First-principles data

Task: estimate the DFT-PBE result for PtV2P2Br2 in C2/m (under uniaxial strain of -1% in the [100] direction).
Answer: electronic density of states near the Fermi level (within about 0.2 eV) 0.539 states/eV per atom, energy difference ΔE with respect to the unstrained lattice 0.829 meV/atom and uniaxial stress (tension positive) -1.298 GPa

Task: estimate the DFT-PBE result for Li4In2PbSn in R-3m.
Answer: electronic density of states near the Fermi level (within about 0.2 eV) 0.339 states/eV per atom

Task: estimate the DFT-PBEsol result for CsCl-type ScAl (-1.5% (001) biaxial strain).
Answer: electronic density of states near the Fermi level (within about 0.2 eV) 0.409 states/eV per atom, average band velocity magnitude at E_F 4.437 10⁵ m/s, energy difference ΔE with respect to the unstrained lattice 1.622 meV/atom and half-trace of the in-plane stress tensor (compression negative) -0.882 GPa

Q: What does rev-vdW-DF2 give for NiAs-type PtBi in P63/mmc (at 4.5 GPa)?
A: The electronic density of states near the Fermi level (within about 0.2 eV) is 0.466 states/eV per atom and the average band velocity magnitude at E_F is 8.881 10⁵ m/s.

Task: estimate the DFT (LDA) result for ZrSi in P63/mmc (+1.6% biaxial strain in the (0001) plane, other dimensions held) (remark: doubtful: the k-mesh, or the interpolation on it, may be too coarse).
Answer: electronic density of states near the Fermi level (within about 0.2 eV) 0.349 states/eV per atom and average band velocity magnitude at E_F 4.087 10⁵ m/s

Q: What does rVV10 give for L10 PdZn?
A: The electronic density of states near the Fermi level (within about 0.2 eV) is 0.225 states/eV per atom and the average band velocity magnitude at E_F is 11.03 10⁵ m/s.

Task: estimate the DFT-PBEsol result for A15 Ta3Si in Pm-3n.
Answer: electronic density of states near the Fermi level (within about 0.2 eV) 1.051 states/eV per atom

Task: estimate the DFT-r2SCAN result for Ba2BiNbO6 in P4/mmm.
Answer: electronic density of states near the Fermi level (within about 0.2 eV) 0.118 states/eV per atom

Q: What does DFT-PBEsol give for Mg2TlAl in F-43m?
A: The electronic density of states near the Fermi level (within about 0.2 eV) is 0.420 states/eV per atom.

Task: estimate the DFT-PBE result for cupric oxide in P4_2/mmc (under uniaxial strain of +1% in the [100] direction).
Answer: electronic density of states near the Fermi level (within about 0.2 eV) 0.560 states/eV per atom, average band velocity magnitude at E_F 2.941 10⁵ m/s, energy difference ΔE with respect to the unstrained lattice 0.549 meV/atom and uniaxial stress (tension positive) 1.470 GPa

Task: estimate the r2SCAN+rVV10 result for 1T-TiTe2 in P-3m1 (-2.4% biaxial strain in the (0001) plane).
Answer: electronic density of states near the Fermi level (within about 0.2 eV) 0.424 states/eV per atom, average band velocity magnitude at E_F 4.349 10⁵ m/s, energy difference ΔE with respect to the unstrained lattice 8.979 meV/atom and half-trace of the in-plane stress tensor (compression negative) -2.228 GPa

Q: What does PW91 give for YPt2Sb2 in I4/mmm?
A: The electronic density of states near the Fermi level (within about 0.2 eV) is 0.356 states/eV per atom.